Computed values

compound  space group  method  density [g/cm^3]  cohesive energy of the solid [eV/atom]  N(E_F) [per eV per atom]
Y₂MnCo₃  R-3m, No. 166  r2SCAN meta-GGA  6.95  4.37  0.78